Calculated properties

quartz-type GeO$_{2}$, Al incorporated on the Ge sublattice, at the defect's most favorable μ limit | r2SCAN with HSE06 band edges | defect formation energy ΔH$_{D}$,q (q = -1, E$_{F}$ = E$_{V}$) 4.42 eV
Zr$_{2}$HfCa$_{3}$N$_{6}$ (#12), Mn incorporated on the Hf sublattice, at the defect's most favorable μ limit | r2SCAN with HSE06 band edges (remark: further charges may be stable) | defect formation energy ΔH$_{D}$,q (q = 0, E$_{F}$ = E$_{V}$) 1.19 eV
Ga4Sb3As (I-42m), Mn on Ga's site, in the growth that favours it most | r2SCAN+rVV10 with HSE06 band edges | defect formation energy ΔH$_{D}$,q (q = 0, E$_{F}$ = E$_{V}$) 0.85 eV | defect formation energy ΔH$_{D}$,q (q = -1, E$_{F}$ = E$_{V}$) 1.05 eV
cubic In$_{2}$O$_{3}$, Pm incorporated on the In sublattice, defect on 24d at 0.28, 0, 0.25, under the growth conditions where it forms most easily | r2SCAN with HSE06 band edges (remark: further charges may be stable) | defect formation energy ΔH$_{D}$,q (q = 0, E$_{F}$ = E$_{V}$) 0.72 eV
δ′-SrSiO$_{3}$, Mn incorporated on the Sr sublattice, 4e site at (0.26, 0.59, 0.34), most favorable growth conditions for the defect | r2SCAN with HSE06 band edges (remark: further charges may be stable) | defect formation energy ΔH$_{D}$,q (q = +2, E$_{F}$ = E$_{V}$) -1.22 eV | defect formation energy ΔH$_{D}$,q (q = +1, E$_{F}$ = E$_{V}$) -0.78 eV | defect formation energy ΔH$_{D}$,q (q = 0, E$_{F}$ = E$_{V}$) 1.09 eV
ThNF (#166), O incorporated on the F sublattice, at the defect's most favorable μ limit | r2SCAN with HSE06 band edges | defect formation energy ΔH$_{D}$,q (q = 0, E$_{F}$ = E$_{V}$) 1.68 eV | defect formation energy ΔH$_{D}$,q (q = -1, E$_{F}$ = E$_{V}$) 1.73 eV
ZrHf$_{3}$O$_{8}$ (#1), Nb incorporated on the Zr sublattice, at the defect's most favorable μ limit | r2SCAN with HSE06 band edges | defect formation energy ΔH$_{D}$,q (q = +1, E$_{F}$ = E$_{V}$) -3.40 eV | defect formation energy ΔH$_{D}$,q (q = 0, E$_{F}$ = E$_{V}$) 0.54 eV | defect formation energy ΔH$_{D}$,q (q = -1, E$_{F}$ = E$_{V}$) 4.93 eV
Al$_{2}$SrGeO$_{6}$ (#15), Al-on-Ge antisite, at the defect's most favorable μ limit | r2SCAN with HSE06 band edges (remark: further charges may be stable) | defect formation energy ΔH$_{D}$,q (q = 0, E$_{F}$ = E$_{V}$) 1.44 eV | defect formation energy ΔH$_{D}$,q (q = -1, E$_{F}$ = E$_{V}$) 3.59 eV
Ti$_{2}$Ca$_{3}$O$_{7}$ (#36), Ni incorporated on the Ti sublattice, at the defect's most favorable μ limit | r2SCAN with HSE06 band edges | defect formation energy ΔH$_{D}$,q (q = +3, E$_{F}$ = E$_{V}$) -0.94 eV | defect formation energy ΔH$_{D}$,q (q = +2, E$_{F}$ = E$_{V}$) -0.70 eV | defect formation energy ΔH$_{D}$,q (q = 0, E$_{F}$ = E$_{V}$) 0.50 eV
petedunnite (ZnCaSi$_{2}$O$_{6}$) (#15), Ca-on-Zn antisite, at the defect's most favorable μ limit | r2SCAN with HSE06 band edges | defect formation energy ΔH$_{D}$,q (q = 0, E$_{F}$ = E$_{V}$) 0.64 eV
CdHgO$_{2}$ (#12), F incorporated on the O sublattice, at the chemical potentials of the host's decomposition phases | r2SCAN with HSE06 band edges (remark: further charges may be stable; The perfect crystal gains by a distortion that a defect or a carrier set off in another calculation, so it is probably unstable at 0 K, and these numbers are for the undistorted form) | defect formation energy ΔH$_{D}$,q (q = +1, E$_{F}$ = E$_{V}$) -0.49 eV
PNF$_{2}$ (#36), Cu interstitial defect, at the defect's most favorable μ limit | r2SCAN+rVV10 with HSE06 band edges | defect formation energy ΔH$_{D}$,q (q = +2, E$_{F}$ = E$_{V}$) -0.64 eV | defect formation energy ΔH$_{D}$,q (q = +1, E$_{F}$ = E$_{V}$) -0.76 eV